## Ir (331) surface in Fm-3m, no. 225, off-cut from (111), not reconstructed
r2SCAN+rVV10 on rescaled PBEsol geometries results
remark: not checked against measurements
work function: 5.18 eV
measured: Ir (fcc, Fm-3m): work function 5.27 eV